Computed values

compound & space group & theory & offset of the lowest direct gap above the band gap computed with DD-r²SCANH [eV] \\
\hline
BaP₂ & P2₁/c & DD-r²SCANH with spin-orbit coupling & 0.00 \\
Na3Ga3Te2O12 & Ia-3d & DD-r²SCANH with spin-orbit coupling & 0.00 \\
monoclinic Ba₂TiO₄ & - & DD-r²SCANH with spin-orbit coupling & 0.13 \\
Ca₃Ga₂P₄ & C2/c & DD-r²SCANH with spin-orbit coupling & 0.10 \\
CsYZnTe3 & Cmcm & DD-r²SCANH with spin-orbit coupling & 0.03 \\
β-Ca₂SiO₄ & P2₁/c & DD-r²SCANH & 0.00 \\
LiSrP & P6₃/mmc & DD-r²SCANH with spin-orbit coupling & 0.11 \\
K3SbSe3 & P213 & DD-r²SCANH with spin-orbit coupling & 0.00 \\
Sr₂Bi₂S₅ & P-3m1 & DD-r²SCANH with spin-orbit coupling & 0.00 \\
MgBeSn2P4 & I-4 & DD-r²SCANH with spin-orbit coupling & 0.08 \\
ordered K₀.₅Na₀.₅S & P-62m & DD-r²SCANH & 0.45 \\
SnS & Pnma & DD-r²SCANH with spin-orbit coupling & 0.31 \\